Calculated properties

[r²SCAN] CeRu2OsB2 in Cmmm, No. 65: density = 11.58 g/cm^3, formation energy with respect to competing phases = 11 meV atom⁻¹, energy of cohesion = 6.68 eV per atom, N(EF) = 0.66 per eV per atom
[r2SCAN+U+rVV10] AgMg3Cr8F48 in P-1, No. 2: density = 3.48 g/cm^3, formation energy with respect to competing phases = 7 meV atom⁻¹
[r2SCAN+rVV10] CaGaAlSe4 in Ama2, No. 40: density = 4.31 g/cm^3, formation energy with respect to competing phases = 9 meV atom⁻¹, energy of cohesion = 4.11 eV per atom
[r2SCAN+rVV10] Nd2Te in I4/mmm: density = 7.77 g/cm^3, formation energy with respect to competing phases = -15 meV atom⁻¹, N(EF) = 0.75 per eV per atom
[r2SCAN+rVV10] Hf5Sn4 in P63/mcm, No. 193: density = 11.83 g/cm^3, formation energy with respect to competing phases = -34 meV atom⁻¹, energy of cohesion = 5.74 eV per atom, N(EF) = 0.41 per eV per atom
[r²SCAN] Ti2MnFe3 in P63/mmc, No. 194: density = 6.52 g/cm^3, formation energy with respect to competing phases = 18 meV atom⁻¹, energy of cohesion = 4.61 eV per atom, N(EF) = 0.47 per eV per atom
[r²SCAN] CaPd2Au4 in I4/mmm: density = 13.32 g/cm^3, formation energy with respect to competing phases = -13 meV atom⁻¹, energy of cohesion = 3.86 eV per atom, N(EF) = 0.33 per eV per atom
[r²SCAN] MnRuAs4 in P2/m, No. 10: density = 7.31 g/cm^3, formation energy with respect to competing phases = 44 meV atom⁻¹, energy of cohesion = 3.82 eV per atom, N(EF) = 0.42 per eV per atom